Calculated properties

Calculations on AuPO4 [C2/c] with DFT-PBEsol yield a mean electronic dielectric constant ε_∞ of 4.082 and a directionally averaged long-wavelength refractive index of 2.020.
With DFT-PBEsol, we obtain for Sr2P2O2S3 [C2/m] (remark: doubtful) a mean electronic dielectric constant ε_∞ of 11.14 and a directionally averaged long-wavelength refractive index of 3.338.
With DFT-PBEsol, we obtain for Sr2ZrTiN4 [P4mm] (keeping the Ba2ZrTiN4 lattice) (remark: doubtful: two programs disagree under PBEsol) a mean electronic dielectric constant ε_∞ of 7.773 and a directionally averaged long-wavelength refractive index of 2.788.
Calculations on B3 BeS (at a pressure of 4.5 GPa) with DFT-r2SCAN yield a mean electronic dielectric constant ε_∞ of 5.011, a directionally averaged long-wavelength refractive index of 2.239 and a birefringence (n_e − n_o) of 0.000.
With DFT-r2SCAN, we obtain for GeSe2O6 [P21/c] a mean electronic dielectric constant ε_∞ of 3.331 and a directionally averaged long-wavelength refractive index of 1.825.
Calculations on Ba3Sc4O9 [R-3] (+4.5% biaxial strain in the (11-20) plane) with DFT-r2SCAN yield a mean electronic dielectric constant ε_∞ of 4.283 and a directionally averaged long-wavelength refractive index of 2.070.
With DFT-PBEsol, we obtain for Li2TaNbO6 [P1] a mean electronic dielectric constant ε_∞ of 4.029 and a directionally averaged long-wavelength refractive index of 2.007.
With DFT-PBEsol, we obtain for AgAu2TeSe3Br [Cm] (remark: doubtful) a mean electronic dielectric constant ε_∞ of 13.95 and a directionally averaged long-wavelength refractive index of 3.734.
Calculations on ordered AlAs0.25Sb0.75 [Pmm2] with DFT-PBEsol (remark: doubtful) yield a mean electronic dielectric constant ε_∞ of 11.55, an isotropic average of the lattice thermal conductivity tensor at 300 K of 27.55 W m⁻¹ K⁻¹, an average lattice thermal conductivity of the isotopically pure crystal at 300 K of 27.98 W m⁻¹ K⁻¹ and a directionally averaged long-wavelength refractive index of 3.398.
With DFT-PBEsol, we obtain for CaPb4S5 [I4/m] (remark: doubtful) a mean electronic dielectric constant ε_∞ of 13.37 and a directionally averaged long-wavelength refractive index of 3.656.
With DFT-PBEsol, we obtain for InGaZnO4 [R3m] (-3% uniaxial strain along [11-20]) (remark: doubtful) a mean electronic dielectric constant ε_∞ of 4.607 and a directionally averaged long-wavelength refractive index of 2.146. As measured, unstrained InGaZnO4 (phase not stated) has an electronic permittivity of 3.6.
With DFT-r2SCAN, we obtain for AgLiZnTe2 [P3m1] (keeping the NaLiZnTe2 lattice) (remark: doubtful) a mean electronic dielectric constant ε_∞ of 7.875 and a directionally averaged long-wavelength refractive index of 2.806.
Calculations on MgTiRhIn [F-43m] with DFT (LDA) (remark: doubtful) yield a mean electronic dielectric constant ε_∞ of 24.59 and a directionally averaged long-wavelength refractive index of 4.959.
With DFT-PBEsol, we obtain for K2Po [I4/mmm] a mean electronic dielectric constant ε_∞ of 3.962, a directionally averaged long-wavelength refractive index of 1.991 and a birefringence (n_e − n_o) of 0.001.
With DFT-PBEsol, we obtain for Mg2PN3 [Cmc21] a mean electronic dielectric constant ε_∞ of 4.297 and a directionally averaged long-wavelength refractive index of 2.073.
Calculations on ordered Mg0.25Zn0.75Te [Pm] with DFT-PBEsol (remark: doubtful) yield a mean electronic dielectric constant ε_∞ of 7.949 and a directionally averaged long-wavelength refractive index of 2.819.
With DFT-r2SCAN, we obtain for Cs3H2I [P-3m1] a mean electronic dielectric constant ε_∞ of 2.812, a directionally averaged long-wavelength refractive index of 1.677 and a birefringence (n_e − n_o) of 0.012.
With r²SCAN+D3(BJ), we obtain for Sc3YO6 [R-3] a mean electronic dielectric constant ε_∞ of 4.183, a directionally averaged long-wavelength refractive index of 2.045 and a birefringence (n_e − n_o) of 0.018.
Calculations on Ac2NSeI [C2/m] with DFT-PBEsol yield a mean electronic dielectric constant ε_∞ of 6.428 and a directionally averaged long-wavelength refractive index of 2.535.
Calculations on V2MoO8 [Cmm2] (under uniaxial strain of +2% in the [100] direction) with DFT-PBEsol (remark: doubtful) yield a mean electronic dielectric constant ε_∞ of 6.610 and a directionally averaged long-wavelength refractive index of 2.571.
With DFT-PBEsol, we obtain for NaAlSe2 [I-42d] a mean electronic dielectric constant ε_∞ of 4.877, a directionally averaged long-wavelength refractive index of 2.208 and a birefringence (n_e − n_o) of -0.006.
With r²SCAN+D3(BJ), we obtain for Zn4Se3SF4 [P1] a mean electronic dielectric constant ε_∞ of 3.724 and a directionally averaged long-wavelength refractive index of 1.930.
With DFT (LDA), we obtain for Sc2YGaN4 [R3m] a mean electronic dielectric constant ε_∞ of 10.75 and a directionally averaged long-wavelength refractive index of 3.279.
With DFT-PBEsol, we obtain for Sc2SiGeO7 [Cm] a mean electronic dielectric constant ε_∞ of 3.735 and a directionally averaged long-wavelength refractive index of 1.933.